Q: What does DFT (LDA) give for rhombohedral Y$_{4}$Sr$_{3}$O$_{9}$ in R3 (remark: doubtful: it includes the strain energy of another functional's geometry)?
A: The formation energy is -3.6 eV per atom.

Q: What does PET-OMAD-S (machine-learned potential) give for Sc4Nb4Sn3Ge in I4mm?
A: The formation energy is -0.5 eV per atom.

Task: estimate the TM result for monoclinic HgMg$_{3}$O$_{4}$ in C2/m.
Answer: formation energy -2.1 eV per atom

Task: estimate the DFT-r2SCAN result for monoclinic GaIn$_{3}$P$_{3}$Sb in Cm.
Answer: formation energy -0.3 eV per atom

Q: What does PET-OMat-S (machine-learned potential) give for trigonal SnGePb in P3m1?
A: The formation energy is 0.2 eV per atom.

Q: What does DFT-PBEsol give for tetragonal NbMo$_{2}$Si$_{2}$ in P4/mbm?
A: The formation energy is -0.4 eV per atom.

Task: estimate the DFT (LDA) result for monoclinic ZrRb$_{2}$Cl$_{2}$Br$_{4}$ in C2/m (remark: doubtful: it includes the strain energy of another functional's geometry).
Answer: formation energy -2.0 eV per atom

Q: What does PET-OMat-S (machine-learned potential) give for monoclinic MgCaBa$_{2}$N$_{8}$ in C2?
A: The formation energy is -0.4 eV per atom.

Task: estimate the WC result for orthorhombic AlIn$_{2}$ScN$_{4}$ in Cmmm (remark: doubtful: it includes the strain energy of another functional's geometry).
Answer: formation energy -0.6 eV per atom

Task: estimate the r²SCAN+rVV10 result for cubic In$_{5}$Mg$_{3}$Ni$_{4}$ in P$\bar{4}$3m.
Answer: formation energy -0.1 eV per atom

Q: What does DFT (LDA) give for Sr4Br7Cl in Pm?
A: The formation energy is -2.7 eV per atom.

Q: What does DFT-HSE06 give for cubic AlGaPdRu in F$\bar{4}$3m?
A: The formation energy is -0.8 eV per atom.

Task: estimate the DFT-r2SCAN result for rhombohedral Cd$_{3}$BeTe$_{4}$ in R3m.
Answer: formation energy -0.5 eV per atom

Q: What does PET-OMAD-S (machine-learned potential) give for CrB-type YSi in Cmcm?
A: The formation energy is -0.9 eV per atom.
As measured, it has a formation enthalpy of -0.698 eV/atom (298 K).

Q: What does OFR2 give for cubic Zn$_{3}$SrO$_{4}$ in Pm$\bar{3}$m?
A: The formation energy is -1.5 eV per atom.

Q: What does DFT-PBEsol give for trigonal Ga$_{2}$Zn$_{3}$ in P$\bar{3}$m1?
A: The formation energy is 0.1 eV per atom.

Task: estimate the DFT (LDA) result for tetragonal Ru$_{2}$LaP$_{2}$ in I4/mmm (remark: doubtful: it includes the strain energy of another functional's geometry).
Answer: formation energy -1.1 eV per atom

Q: What does DFT-PBEsol give for orthorhombic PtNa$_{2}$S$_{2}$ in Immm?
A: The formation energy is -0.9 eV per atom.

Q: What does DFT-PBEsol give for Sc2ZnAl3 in R-3m?
A: The formation energy is -0.5 eV per atom.

Task: estimate the DFT-PBEsol result for monoclinic Cd$_{3}$ZnBa$_{8}$ in C2/m.
Answer: formation energy -0.2 eV per atom

Task: estimate the optB88-vdW result for rhombohedral V$_{2}$HfC$_{2}$ in R$\bar{3}$m.
Answer: formation energy -0.7 eV per atom

Q: What does DFT-HSE06 give for AuCu2PSe4 in I-42m?
A: The formation energy is -0.2 eV per atom.

Q: What does DFT-HSE06 give for Ta2WVC4 in Pmm2 (remark: doubtful: it includes the strain energy of another functional's geometry)?
A: The formation energy is -0.2 eV per atom.

Task: estimate the DFT-HSE06 result for orthorhombic Ta$_{2}$AlScO$_{8}$ in Cmmm.
Answer: formation energy -3.2 eV per atom

Q: What does r²SCAN+D3(BJ) give for cubic OsSrK$_{2}$O$_{6}$ in Fm$\bar{3}$m?
A: The formation energy is -1.9 eV per atom.

Task: estimate the PET-OMat-S (machine-learned potential) result for NbVAl in Imma.
Answer: formation energy -0.2 eV per atom

Q: What does MACE-MPA-0 (machine-learned potential) give for monoclinic Zn$_{4}$Mg$_{2}$SSe$_{2}$Te$_{3}$ in Pm?
A: The formation energy is -0.7 eV per atom.

Task: estimate the BEEF-vdW result for monoclinic Ca$_{2}$N$_{2}$H in C2/c.
Answer: formation energy -0.6 eV per atom

Q: What does SevenNet-l3i5 (machine-learned potential) give for rhombohedral RhAuS$_{2}$ in R$\bar{3}$m?
A: The formation energy is -0.4 eV per atom.

Q: What does DFT (LDA) give for tetragonal PtTa$_{4}$ in I4/m (remark: doubtful: it includes the strain energy of another functional's geometry)?
A: The formation energy is -0.3 eV per atom.

Task: estimate the mBEEF result for tetragonal CdPb$_{6}$Se$_{7}$ in I4/mmm.
Answer: formation energy -0.5 eV per atom

Task: estimate the rMS-RPBEl result for tetragonal ZnAgZr$_{4}$ in P4/mmm (remark: doubtful: it includes the strain energy of another functional's geometry).
Answer: formation energy -0.2 eV per atom